DFT results

r²SCAN gives diamond (Fd-3m structure) in which silicon substitutes for 1.56% of the carbon atoms (2.8×10²¹ impurities per cubic centimeter) (periodically repeated neutral dopants, lattice constants fixed at the undoped r2SCAN values, no SOC) (remark: not checked against measurements) an electron–dopant scattering potential (rms matrix element × cell volume) for states 0.88 Å⁻¹ apart and 0.00 eV from the band edge of 25 eV Å³. r²SCAN+rVV10 gives the etch step (*N)2(*NH)SiF + HF(g) + NH3(g) → (*N)2SiF2 + *NH2 + NH3(g) (HF breaking the Si-N back bond (to *NH), with NH3 as the proton's relay) on amorphous Si3N4 with 4.3 NH2 and 4.3 NH per nm² (at the Si that starts bonded to F at 1.61, N at 1.70, N at 1.78 and N at 1.82 Å, whose 1.70 Å bond breaks, 1.16 nm² cell) (remark: one patch of a glass that a learned potential made; one site of one small amorphous model; other bonds change too; the saddle covers only a later part of the step; the saddle may be that of another motion; the surface is metastable, as it has a lower form) a Si-F distance at the transition state (a bond that the reaction forms) of 1.63 Å, a N-H distance at the TS (shorter of the two bonds formed) of 1.00 Å, a N-H distance at the TS (longer of the two bonds formed) of 1.01 Å, a scissile F–H bond length in the transition structure of 5.94 Å, a scissile N–H bond length in the transition structure of 5.30 Å and a scissile Si–N bond length in the transition structure of 2.94 Å. LC-ωPBE-D3(BJ)/SMD//B3LYP-D4 gives the cleavage of the Al–N bond by aqueous HF2⁻ in the Al(OH)F(H2O)-NHAl(OH)2(H2O) cluster model of AlN (3 additional explicit water molecules, 1 M etchant, pathway in which the metal first binds the incoming group) (remark: this method missed its lab check; no saddle was found, so a constrained structure stands in for it; includes the metal's uptake of water; the metal may hold too few waters; forms with a further bridge, which can be much lower, were left out) a Gibbs free energy of TS3 (Al-N bond cleavage) relative to the separated reactants at 25 °C of -14.0 kJ/mol. r²SCAN on r²SCAN+rVV10 geometries predicts that a C atom (in C6H7; bonded to 3 C, and to Al of the surface) of reacted Pt(MeCp)Me3 (split into C3H9Pt (on Al) and C6H7 (on Al)) on pristine aluminum (111) substrate (adsorption density 0.91 nm⁻²) (remark: other products may be lower) has a Q_Bader of C (ground state) of -0.21 e. r²SCAN on HSE06 geometries predicts that a chromium-on-magnesium substitution (Cr_Mg) in rocksalt MgO (charge +2, spin 1, about C2h symmetry, nucleus: O with 1 Cr at 1.92 Å and 5 Mg at 2.14 to 2.35 Å, 1.92 Å from the atom with the most spin, mean of 4 alike) (remark: in a test radical the isotropic part was over 25% off the all-electron value) has a ¹⁷O isotropic hyperfine coupling constant of 0.00 MHz and a uniaxial hyperfine constant b of the oxygen-17 nucleus (A∥ = a + 2b) of -3.95 MHz. r²SCAN+rVV10 gives 6.3 O per nm² adsorbed on Ge(100)-(2×1) with both atoms of every dimer singly capped by Cl (periodic surface cell, 1.28 nm² in area) (remark: a rebuilt layer, which a real surface needn't reach) an avg. Bader partial charge prior to modification, surface Ge binding 1 added O of 0.39 e, a final-state mean Bader charge of surface germanium bonded to 1 added O of 1.03 e, a mean interatomic distance, prior to modification, along the Ge–Ge back bonds that stay intact, for surface Ge binding 1 added O of 2.452 Å and a mean bond distance from surface Ge carrying 1 added O to its back-bonded Ge neighbors, intact bonds, after modification of 2.438 Å. r²SCAN+rVV10 gives the etch step *RuO3 + *O → RuO4(g) (the Ru is an adatom, and takes O from the terrace) on Ru(10-10) with 1.1×10¹⁴ cm⁻² O adsorbed on the terrace (periodic surface cell, 0.92 nm² in area) (remark: r2SCAN+rVV10's magnetism here may be an artefact) a zero-point correction to the reaction energy to the separated products of 0.03 eV. r²SCAN gives the Ta_Cu–Ta_Cu defect pair in Cu (Fm-3m, #225) (108-site cell, d_pair = 2.68 Å, site-to-site distance 2.53 Å, 4 host neighbors in common) a Ta magnetic moment of 0.00 μB. r²SCAN molecular dynamics gives the recoil ejection of C from the surface of graphite(0001) surface (outermost C pushed directly away from the surface along its normal, 3 C-C bonds holding it, 1.30 nm² cell at 0 K) (remark: this method missed its lab check on differences between elements' cohesive energies) a recoil energy threshold of 21.4 eV and a threshold recoil energy normalized to the frozen-atom removal energy of 1.32. r²SCAN-D4/SMD//B3LYP-D4 predicts that the aqueous oxidation of the Si-H bond of Si-H at a corner of a ten-atom cage cut from silicon and capped with H, as on a (111) face (a cluster model of silicon) by H2O2 with HF (1 mol dm⁻³ preassociated etchant, 3 further water molecules treated explicitly, oxidation in one elementary step) (remark: this method missed its lab check) has a ΔG‡ at 25 °C (maximum rise in G from the reactants or any prior minimum) of 103.0 kJ/mol and a per-bond log10 TST rate (rate in s⁻¹) for 1 M preassociated etchant at T = 25 °C of -5.3. r²SCAN predicts that a Ga atom (bonded to 5 O; 2.64 Å from the defect) at interstitial H (charge -1; as a hydroxyl; nearest metals Zn at 2.4 Å, Ga at 2.6 Å, In at 2.7 Å, In at 2.8 Å and Ga at 3.0 Å) in amorphous In-Ga-Zn oxide (In:Ga:Zn = 2:3:1) (remark: such values missed their lab check; a learned potential made the glass; it may ionize in a larger cell; metals trap two of the electrons, and in HSE06 such forms are almost never as stable as charge +1; the sign means little, as η is near 1) has a ⁷¹Ga quadrupole coupling constant (C_Q) of 10.7 MHz and a η (EFG) of 0.98. r²SCAN+rVV10 predicts that the reaction O-H* + SnBr4 → O-SnBr3* + HBr (first ligand exchange) on hydroxylated bixbyite In2O3(111), with 3.4 bridging OH per nm² (1.78 nm² cell) has a product-state bond length of the newly formed Sn–O bond of 1.94 Å. r²SCAN predicts that Ge at the coincidence interface of Ru(0001) with bcc Ta(110) (substitution at the most open Ru site, coverage one solute per 0.76 nm², 6:5 surface-cell coincidence, twist 19.5°, Ta strained 0.2%/-1.8%) (remark: not checked against measurements; an idealized interface, with no sites tried inside the Ta) has a segregation energy from substitutional solution in bulk ruthenium (negative when the solute is bound) of -0.47 eV. PBE0-D3(BJ)//ωB97X-D3(BJ) gives the reactant complex of the gas-phase oxidative addition Ru(cod)(CO)2 + CH3OH → RuH(CH3O)(cod)(CO)2 (singlet; cod: 1,5-cyclooctadiene) (remark: not checked against measurements) a ΔH_298 with respect to the isolated reactants of -33.2 kJ/mol. rev-vdW-DF2 gives adsorbed CH3N(CH3)CH2CHNCH on Al-terminated NiAl(100) a net charge of the adsorbed species by Bader analysis of -2.64 e, a ΔΦ (after minus before adsorption) at one adsorbate per 1.0 nm² of -0.93 eV and a highest unscaled harmonic adsorbate frequency ω_max of 3025 cm^-1. rev-vdW-DF2 gives the reaction Rh(cod)(Cp)* → Rh(cod)* + (Cp)* on Rh(211) precovered with 7.9 O per nm² (1.78 nm² cell, cod: 1,5-cyclooctadiene) (remark: the layer rearranges into a higher form than its reference, and a lower one may exist) a transition-state Rh–C bond length for the bond being broken of 2.50 Å, a magnitude of the imaginary vibrational wavenumber at the saddle point, slab kept rigid of 103 cm^-1, a total net Bader charge of the adsorbed species in the TS geometry of 0.30 e and a zero-point energy contribution to the forward activation barrier of -0.04 eV.